Calculated properties

compound & space group & method & result \\
\hline
RbScPuCl6 & P-31c, No. 163 & r2SCAN+U & volume per atom 33.5 A^3/atom \\
Mg4Ag2In5 & P2/m, No. 10 & r²SCAN & single-crystal elastic constant C46 -1.4 GPa \\
AgBiZnO4 & Imma & r²SCAN & volume per atom 13.8 A^3/atom \\
NaFeAs2O7 & C2, No. 5 & r2SCAN+U & DOS effective mass m_d* of the conduction band 28 m_0; effective density of states for electrons at T = 300 K 3.7e+21 per cm³; energy difference from the first conduction band to the next with the same spin 0.06 eV; hole effective mass 10 m_0; hole DOS effective mass 10 m_0; N_v at 300 K 8.4e+20 per cm³ \\